DFT results

Calculations on a neutral O interstitial in Sc3InAl3N7 [Cm] (42-atom cell, from the pure elements) with HSE06 hybrid DFT (remark: doubtful: it includes the strain energy of another functional's geometry) yield an E<sub>form</sub> of 0.2 eV.